First-principles data

BaO3Si [C2/c], (1 0 -1) face / DFT-r2SCAN / surface energy γ: 0.6 J/m²
BiInPb2 [P4/mmm], (1 1 1) face / r2SCAN+rVV10 / surface energy γ: 0.4 J/m²
ordered HfGe0.5Si0.5Te [P-4m2], (0 0 1) face / DFT-r2SCAN / surface energy γ: 0.1 J/m²
ordered MgSe0.5S0.5 [R-3m], (10-17) face / r2SCAN+rVV10 / surface energy γ: 0.7 J/m²